Calculations on a $\mathrm{Tc_{Ti}}$ center in rutile TiO$_{2}$ (charge +1, spin 1, about C2 symmetry, nucleus: Ti with 6 O at 1.91 to 2.07 Å, 3.63 Å from the atom with the most spin, mean of 2 alike) with PBEsol on HSE06 geometries (remark: hardly checked against measurements for such a metal) yield an isotropic part of the ⁴⁷Ti hyperfine tensor of -2.03 MHz and an axial component of the ⁴⁷Ti hyperfine tensor, (A∥ − a$_{iso}$)/2 of -0.34 MHz.